First-principles data

DFT-PBEsol gives hexagonal VWGe (space group #189) an enthalpy of formation of 0.0 eV atom⁻¹.

OFR2 gives hexagonal Ti₃Te (space group #194) an enthalpy of formation of -0.3 eV atom⁻¹.